With HISS, we obtain for TiNiCuAl [P63mc] a N(E) within ~0.2 eV of E_F of 0.427 states/eV per atom.

With DFT (LDA), we obtain for CoMn [Pm3̄m, #221] a N(E) within ~0.2 eV of E_F of 1.029 states/eV per atom, a ⟨v_F⟩ of 2.926 10⁵ m/s, a spin polarization near the Fermi level of 77.10 % and a maximum site-projected spin moment of 2.567 μ_B.